Ni$_8$Zn$_3$Si$_{13}$ (F$\bar{4}$3m), $\mathrm{H_{i}}$ defect / r²SCAN / binding energy (BE) of one additional H atom -1.02 eV / change in cell volume induced by one extra hydrogen atom 3.3 Å3 / change in total magnetization of the cell upon insertion of one H atom 0.00 μB
MgHf$_4$N$_5$ (I4/m), $\mathrm{H_{i}}$ defect / r²SCAN / binding energy (BE) of one additional H atom -1.57 eV / change in cell volume induced by one extra hydrogen atom 3.5 Å3 / change in total magnetization of the cell upon insertion of one H atom 0.00 μB